First-principles data

Within r²SCAN, La2CuIn3 (space group Pmm2) is found to have a La 5d PDOS per atom integrated over occupied states of 2.1, a band center ε_5d − EF of occupied La states of -1.92 eV, a La 4f PDOS per atom integrated over occupied states of 0.1, a band center ε_4f − EF of occupied La states of -1.32 eV, a Cu 3d PDOS per atom integrated over occupied states of 9.7 and a band center ε_3d − EF of occupied Cu states of -2.90 eV. Within r²SCAN+rVV10, K₂Na₃I₅ (space group C2/m) is found to have a K 3p PDOS per atom integrated over occupied states of 6.0, a centroid of the occupied K 3p PDOS (E_VBM = 0) of -12.65 eV, an I 5p PDOS per atom integrated over occupied states of 5.7 and a centroid of the occupied I 5p PDOS (E_VBM = 0) of -0.95 eV.